DFT results

## indium gallium sulfide InGaS3 in Cmc21
r2SCAN+rVV10 and r2SCAN results
remark: signs depend on the cell's orientation
piezoelectric stress coefficient (e15): 0.12 C/m²
piezoelectric stress coefficient (e24): 0.05 C/m²
piezoelectric stress coefficient (e31): -0.04 C/m²
piezoelectric stress coefficient (e32): 0.03 C/m²
piezoelectric stress coefficient (e33): -0.24 C/m²

## barium triselenide in P-421m, conduction electrons
HSE06 + SOC results
Seebeck coefficient at 300 K (doping 1e+18 per cm³): -460 μV/K
Seebeck coefficient at 300 K (doping 1e+19 per cm³): -267 μV/K
Seebeck coefficient at 300 K (doping 1e+20 per cm³): -108 μV/K
Seebeck coefficient at 300 K (doping 1e+21 per cm³): -56 μV/K

## zinc tin selenide Zn2SnSe4 in I-42m
r2SCAN results
powder d: 43.9 pm/V
largest d with pump and harmonic polarised alike: 60.0 pm/V
Miller ratio: 0.190 pm/V

## B2Mo5P in I4/mcm
r2SCAN results
plasma energy: 5.0 eV
root mean square Fermi speed: 0.45 ×10⁶ m/s
coupling weighted logarithmic mean phonon energy: 18 meV
coupling weighted root mean square phonon energy: 24 meV
lambda times mean square phonon energy: 630 meV²
phonon energy below which half of lambda lies: 19 meV

## double perovskite Ba2O6ScTa in Fm-3m
r2SCAN results
rms displacement along one axis at 0 K (Ba): 0.035 Å
rms displacement along one axis at 0 K (Sc): 0.039 Å
rms displacement along one axis at 0 K (Ta): 0.026 Å
rms displacement along one axis at 0 K (O): 0.059 Å

## stibnite antimony(III) sulfide in Pnma
r2SCAN+rVV10 results
highest phonon frequency: 345 cm-1
highest longitudinal phonon frequency at gamma: 345 cm-1
mean phonon frequency: 170 cm-1
Debye temperature of the mean phonon frequency: 326 K
widest phonon gap: 0 cm-1
zero point energy: 31.6 meV/atom
measured: Debye temperature = 310 K (orthorhombic)

## F4GaH7N2 in C2/m
r2SCAN+rVV10 results
remark: has imaginary modes
most imaginary phonon frequency: -316 cm-1
highest phonon frequency: 3580 cm-1

## Mn2GeSe4 in I-42m, at 300 K
r2SCAN+rVV10 results
lattice thermal conductivity: 3.6 W/(m K)
isotopically pure lattice thermal conductivity: 3.7 W/(m K)
lattice thermal conductivity in 100 nm grains: 2.3 W/(m K)
lattice thermal diffusivity: 2.4 mm²/s
isochoric heat capacity: 1.53 MJ/(m³ K)
heat capacity weighted anharmonic linewidth percent of frequency: 1.5

## SrMgF4 in Cmc21, holes
r2SCAN + SOC results
remark: The holes are so heavy that they may hop rather than move in bands, which the calculation assumes
highest power factor over relaxation time (300 K): 15 ×10¹⁰ W/(m K² s)
highest power factor over relaxation time (600 K): 17 ×10¹⁰ W/(m K² s)
highest power factor over relaxation time (900 K): 16 ×10¹⁰ W/(m K² s)

## La2STe2 in Cmc21, p-type transport
r2SCAN + SOC results
Seebeck coefficient at 900 K (doping 1e+18 per cm³): 730 μV/K
Seebeck coefficient at 900 K (doping 1e+19 per cm³): 536 μV/K
Seebeck coefficient at 900 K (doping 1e+20 per cm³): 340 μV/K
Seebeck coefficient at 900 K (doping 1e+21 per cm³): 158 μV/K

## In2Li2S6Si in Cc
r2SCAN results
mean static permittivity: 8.9
mean polar phonon: 35 meV
mean phonon: 30 meV

## GeSe2 in Fdd2
r2SCAN results
powder d: 29.5 pm/V
largest d with pump and harmonic polarised alike: 52.4 pm/V
Miller ratio: 0.221 pm/V

## C18H20MnN4O8 in P-1
r2SCAN+rVV10 and HSE06 results
strongest infrared line: 2209 cm-1
strongest infrared line's intensity: 3544 km/mol
total infrared intensity: 18601 km/mol
highest polar longitudinal frequency: 3423 cm-1

## Cs3Fe2S4 in Pnma
r2SCAN+rVV10 results
rms displacement at 298 K (S, a): 0.139 Å
rms displacement at 298 K (S, b): 0.118 Å
rms displacement at 298 K (S, c): 0.125 Å

## wurtzite BeO in P63mc, holes
PBEsol on HSE06 bands + SOC results
remark: Along at least one direction, the mobility isn't converged; The power factor isn't converged with the carriers' mesh of wavevectors
drift mobility at 300 K: 90 cm²/(V s)
weighted mobility at 300 K: 270 cm²/(V s)
diffusion coefficient at 300 K: 2.3 cm²/s
momentum relaxation time at 300 K: 90 fs
conductivity mass at 300 K: 1.8 m_e
density of states mass of all valleys at 300 K: 2.1 m_e

## calcium aluminum germanide Ca3Al2Ge2 in Immm
r2SCAN results
plasma energy (a): 3.2 eV
plasma energy (b): 3.1 eV
plasma energy (c): 0.95 eV